[LDA] RuAl₅ (space group I4/mcm, tetragonal), substitutional silicon impurity at the aluminum site (2-fold site), 10% Si-doped: DOS within ~0.4 eV of EF = 0.388 states/eV per atom
[sX-LDA] WSTe (space group Pm, monoclinic): calculated band gap = 1.0 eV
[HSEsol] (100) Nb₈V₂Mo surface (space group C2/m, monoclinic), 22.6 Å thick film: DOS within ~0.2 eV of EF = 1.014 states/eV per atom
[HISS] (110) Rh₄Co surface (space group I4/m, tetragonal), 4.2 Å thick film (remark: doubtful): workfunction = 4.2 eV
[r2SCAN] scandium(III) selenide (Sc₂Se₃) (space group Fddd, orthorhombic), (010) surface, 8.0 Å thick film: electron affinity = 4.3 eV
[PBEsol] (100) CaFeCoC₂ surface (space group I4̄m2, tetragonal), 5.1 Å thick film: specific surface energy = 2.3 J/m^2
[PBEsol] dimolybdenum carbide (Mo₂C) (space group P3̄1m, trigonal), (101̄0) surface, 4.5 Å thick film: workfunction = 4.3 eV; vs experimental value: Mo2C (phase not stated): work function 4.74 eV
[r2SCAN+SOC] (101) L10 AuCu surface, 15.5 Å thick film (remark: doubtful: it includes the strain energy of another functional's geometry): specific surface energy = 1.1 J/m^2
[PBEsol] BaAuGe (space group P6₃/mmc, hexagonal), substitutional rubidium impurity at the barium site, 12.5% Rb-doped: DOS within ~0.4 eV of EF = 0.688 states/eV per atom
[r2SCAN] neodymium dioxide (NdO₂) (space group C2/m, monoclinic), (010) surface, 8.0 Å thick film: magnetic moment per atom = 1.0 μB per atom
[optB86b-vdW+SOC] IrCoGe2 (space group Fm-3m): DOS within ~0.2 eV of EF = 0.696 states/eV per atom, largest on-site spin moment = 1.105 μ_B, largest absolute orbital contribution to an atom's magnetic moment = 0.031 μ_B
[r2SCAN] Pd2Cu4Ag (space group Cm): mean separation ⟨d⟩ between silver and its 12 closest neighbors = 2.693 Å, mean separation ⟨d⟩ between copper and its 12 closest neighbors = 2.661 Å
[vdW-DF-C09] (101̄0) AuZn₅ surface (space group P6̄2m, hexagonal), 8.2 Å thick film (remark: doubtful: it includes the strain energy of another functional's geometry): specific surface energy = 1.8 J/m^2
[PBEsol] (001) Mg₈Rh₂Au surface (space group C2/m, monoclinic), 6.2 Å thick film: workfunction = 3.4 eV
[SevenNet-0 (machine-learned potential)] (112̄0) 2H-YCuO₂ surface, 7.0 Å thick film: specific surface energy = 0.9 J/m^2
[PBEsol] (110) Ti₂Al₃ surface (space group P4/m, tetragonal), 4.4 Å thick film: calculated band gap = 0.0 eV
[HSE06] VMo2 (space group C2/m), (001) surface, 17.4 Å film: DOS within ~0.2 eV of EF = 0.507 states/eV per atom
[PBEsol+DMFT] MnCoFe₆Pd₂Ni₂ (space group Pm, monoclinic): maximum long-time d-shell magnetic moment in the paramagnetic phase = 2.280 μ_B, max. instantaneous d moment = 2.904 μ_B
[PBEsol] (101̄0) Mg₅Bi surface (space group R32, rhombohedral), 9.6 Å thick film: workfunction = 3.5 eV
[HSE06+D3(BJ)] Ta₂Sn₃S₂Se₈ (space group P3m1, trigonal): DOS within ~0.4 eV of EF = 0.261 states/eV per atom
[SG4] PtNi₃Al₄ (space group I4/mmm, tetragonal), neutral aluminum vacancy defect, 32-atom supercell: DOS within ~0.4 eV of EF = 0.471 states/eV per atom
[PBEsol] Li₃BrI₂ (space group Imm2, orthorhombic), substitutional selenium impurity at the iodine site, substituted fraction x = 1/18: cell spin magnetic moment = 1 μ_B, largest on-site spin moment = 0.491 μ_B
[r2SCAN+SOC] Nb₂MoReSe₈ (space group Pmm2, orthorhombic), neutral antisite rhenium on the niobium sublattice (site 2 of 2), 24-atom supercell: DOS within ~0.4 eV of EF = 0.330 states/eV per atom
[BEEF-vdW] (001) Y₆AuAg₅ surface (space group P2/m, monoclinic), 7.6 Å thick film (remark: doubtful): DOS within ~0.2 eV of EF = 1.104 states/eV per atom